the first transition state in the aqueous cleavage of the Si-O bond of Si(OH)2-O in the ring Si(OH)2O(SiH2O)2 (a cluster model of strained SiO2) by HF with H3PO4, 3 further explicit waters, etchant at 1 mol/L, its parts already together, associative path; at this point: Si-F forms / ωB97M-V/SMD//B3LYP-D4 / Si-O Wiberg bond order (bond to the leaving group): 0.69 / intrinsic atomic orbital charge on the central Si: 1.91 e / intrinsic atomic orbital charge on the leaving O: -1.01 e / Si-F Wiberg bond order (forming bond): 0.20
second transition state for hydrolysis of the Si–O bond in the SiGe cluster model Si(GeH$_3$)$_3$-OH in water, 3 further explicit waters, in pure water, associative path; at this point: Si-O breaks and H transfer / ωB97M-V/SMD//B3LYP-D4 / Si-O Wiberg bond order (bond to the leaving group): 0.45 / intrinsic atomic orbital charge on the central Si: 0.87 e / intrinsic atomic orbital charge on the leaving O: -0.83 e